First-principles data

Crystal; Symmetry; Case; Method; VBM depth below vacuum [eV]
La₂OS₂(010) surface; Cmc2₁; 7.6 Å thick film; hybrid DFT (HSE06); 5.32
InTaO4; C2/m; (001) surface, 19.9 Å film; hybrid DFT (HSE06); 9.29
BiGaTeO₆(112̄0) surface; P312; 10.4 Å thick film; DFT (LDA); 7.34
Ba3IrC3N3; P63/m; (0001) surface, 11.4 Å film; hybrid DFT (HSE06); 2.00